Simulation summary

At the PBEsol level, diffusion of the pair of substitutional Mg and a vacancy on Al sites along the Σ5 (310)[001] symmetric tilt grain boundary in CsCl-type IrAl (remark: not checked against measurements) shows a defect segregation energy, E_seg, from the IrAl bulk to the boundary (negative for attraction) of -0.12 eV.